{"formula": "TiW", "sg": "R3", "case": "Ta substituting for W (12-fold site), 1 in 16", "xc": "HSE06 hybrid DFT", "D(E) averaged from about 0.4 eV below to about 0.4 eV above EF [states/eV per atom]": 0.611}
{"formula": "ScPd7Ga2", "sg": "#139", "xc": "DFT (PBEsol)", "D(E) averaged from about 0.4 eV below to about 0.4 eV above EF [states/eV per atom]": 0.262}